First-principles data

With r2SCAN meta-GGA, we obtain for orthorhombic CuCo4Nb3Ti2Ge5 in Pnma a bulk modulus of 173 GPa.
Calculations on orthorhombic BaGeSi in Pnma with r2SCAN meta-GGA yield a bulk modulus of 33 GPa.
With r2SCAN+rVV10, we obtain for monoclinic In2Te3Se2 in C2/m a bulk modulus of 23 GPa.
With r2SCAN meta-GGA, we obtain for rhombohedral ordered Na2.5Li0.5AlF6 in R3 a bulk modulus of 57 GPa.